Calculated properties

When the reaction Hf(OCH3)* + F* + CH3OH(g) → Hf(OCH3)2* + HF(g) at a top Hf atom (originally bonded to 5 F and 1 O) on amorphous HfO2 with 6.7 F per nm² (1.19 nm² cell) is calculated with HSE06-D3(BJ)//r2SCAN+rVV10 (remark: not checked against measurements; one patch of a glass that a learned potential made; the surface is metastable, as it has a lower form), the reaction energy of the ligand's uptake is 0.00 eV. We ran r2SCAN+rVV10 on the reaction Al(Me2amd)* + F* + H(Me2amd)(g) → Al(Me2amd)2* + HF(g) (Me2amd = N,N'-dimethylacetamidinate) at a top Al atom (originally bonded to 5 F) on α-AlF3(11-20) (1.39 nm² cell) (remark: not checked against measurements) and found that its reaction energy of the ligand's uptake is -0.41 eV. When the reaction Ga(CH3COO)* + F* + CH3COOH(g) → Ga(CH3COO)2* + HF(g) at a top Ga atom (originally bonded to 3 F and 2 O) on fluorinated β-Ga2O3(010), with 11.6 F per nm² (1.37 nm² cell) is calculated with HSE06-D3(BJ)//r2SCAN+rVV10 (remark: not checked against measurements; a state may be metastable; the surface is metastable, as it has a lower form), the reaction energy of the ligand's uptake is -0.68 eV. We ran ωB97M-V//r2SCAN+rVV10 on the reaction Hf* + F* + SiCl4(g) → HfCl* + SiFCl3(g) at a top Hf atom (originally bonded to 6 F) on HfF4 in the amorphous phase (lateral cell area of 1.39 nm²) (remark: not checked against measurements; one site of one small amorphous model) and found that its reaction energy of the ligand's uptake is -0.35 eV. We ran HSE06-D3(BJ)//r2SCAN+rVV10 on the reaction LaH2* + F* + SiH4(g) → LaH3* + SiH3F(g) at a top La atom (originally bonded to 9 F) on (0001)-oriented LaF3 surface (lateral cell area of 1.33 nm²) (remark: not checked against measurements) and found that its reaction energy of the ligand's uptake is 1.11 eV. We ran HSE06-D3(BJ)//r2SCAN+rVV10 on the reaction Al* + F* + HCl(g) → AlCl* + HF(g) at a top Al atom (originally bonded to 2 O and 2 F) on amorphous Al2O3 (7.2 F nm⁻²) (lateral cell area of 1.11 nm²) (remark: not checked against measurements; one patch of a glass that a learned potential made; the surface is metastable, as it has a lower form) and found that its reaction energy of the ligand's uptake is 0.12 eV. We ran RPBE//r2SCAN+rVV10 on the reaction ZnCl2(N2H4)* + N2H4(g) → ZnCl2(N2H4)2* at a top Zn atom (originally bonded to 3 O) on bare (10-10) face of hexagonal wurtzite ZnO (lateral cell area of 1.34 nm²) (remark: not checked against measurements; a state may be metastable; the last uptake includes an O atom's return to its site) and found that its reaction energy of the ligand's uptake is -0.35 eV. We ran HSE06-D3(BJ)//r2SCAN+rVV10 on the reaction InI* + F* + HI(g) → InI2* + HF(g) at a top In atom (originally bonded to 6 F) on (01-12)-oriented InF3 surface (lateral cell area of 1.17 nm²) (remark: not checked against measurements; a state may be metastable) and found that its reaction energy of the ligand's uptake is -0.21 eV. When the reaction Zr(Me2amd)2* + H(Me2amd)(g) → Zr(Me2amd)3* + H* (on O) (Me2amd = N,N'-dimethylacetamidinate) at a top Zr atom (originally bonded to 6 O) on bare monoclinic ZrO2(-111) (1.33 nm² cell) is calculated with rev-vdW-DF2//r2SCAN+rVV10 (remark: not checked against measurements; a state may be metastable; crowded by its periodic images; the last uptake includes an O atom's return to its site), the reaction energy of the ligand's uptake is -0.56 eV. We ran r2SCAN+rVV10 on the reaction Zr(C2H5)2* + F* + Zn(C2H5)2(g) → Zr(C2H5)3* + ZnF(C2H5)(g) at a top Zr atom (originally bonded to 6 F) on β-phase ZrF4(100) (lateral cell area of 1.54 nm²) (remark: not checked against measurements) and found that its reaction energy of the ligand's uptake is 2.38 eV. When the reaction Ga* + F* + Al(CH3)3(g) → Ga(CH3)* + AlF(CH3)2(g) at a top Ga atom (originally bonded to 3 N and 3 F) on GaN(0001), with three F for every four top Ga atoms (lateral cell area of 1.40 nm²) is calculated with ωB97M-V//r2SCAN+rVV10 (remark: not checked against measurements; the polar slab has an unscreened field), the reaction energy of the ligand's uptake is -1.18 eV. We ran HSE06-D3(BJ)//r2SCAN+rVV10 on the reaction Sc(Me2amd)2* + F* + H(Me2amd)(g) → Sc(Me2amd)3* + HF(g) (Me2amd = N,N'-dimethylacetamidinate) at a top Sc atom (originally bonded to 5 F) on ScF3(100) at its fivefold site (1.62 nm² cell) (remark: not checked against measurements; a state may be metastable; crowded by its periodic images; includes a rearrangement of the surface) and found that its reaction energy of the ligand's uptake is 1.17 eV. We ran rev-vdW-DF2//r2SCAN+rVV10 on the reaction Ni* + F* + Sn(acac)2(g) → Ni(acac)* + SnF(acac)(g) at a top Ni atom (originally bonded to 5 F) on (110)-oriented NiF2 surface (lateral cell area of 1.20 nm²) (remark: not checked against measurements) and found that its reaction energy of the ligand's uptake is -0.87 eV. When the reaction Sr* + F* + CH3OH(g) → Sr(OCH3)* + HF(g) at a top Sr atom (originally bonded to 7 F) on (111)-oriented SrF2 surface (lateral cell area of 1.29 nm²) is calculated with HSE06-D3(BJ)//r2SCAN+rVV10 (remark: not checked against measurements), the reaction energy of the ligand's uptake is 0.79 eV. We ran HSE06-D3(BJ)//r2SCAN+rVV10 on the reaction Zn(CH3)* + F* + Al(CH3)3(g) → Zn(CH3)2* + AlF(CH3)2(g) at a top Zn atom (originally bonded to 5 F) on (110)-oriented ZnF2 surface (lateral cell area of 1.65 nm²) (remark: not checked against measurements; a state may be metastable) and found that its reaction energy of the ligand's uptake is 0.71 eV. We ran RPBE//r2SCAN+rVV10 on the reaction Pd* + Cl* + Hacac(g) → Pd(acac)* + HCl(g) at a top Pd atom (originally bonded to 4 Cl) on alpha-PdCl2(110) (lateral cell area of 1.55 nm²) (remark: not checked against measurements; a state may be metastable) and found that its reaction energy of the ligand's uptake is 1.32 eV.